Simulation summary

Within PET-MAD-S 1.6 (machine-learned potential), Ta3MoC4 (Pm-3m) is found to have a formation enthalpy of -0.52 eV per atom.
Within DFT (r2SCAN), Zr3GaN (Cmcm, No. 63) is found to have a formation enthalpy of -1.22 eV per atom.
Within rev-vdW-DF2, Ba3Sr5Ca2Zn2 (Imm2) (remark: doubtful: it includes the strain energy of another functional's geometry) is found to have a formation enthalpy of -0.06 eV per atom.
MgOsO4 (Cmmm, No. 65) was studied in DFT (r2SCAN), where its formation enthalpy equals -1.73 eV per atom.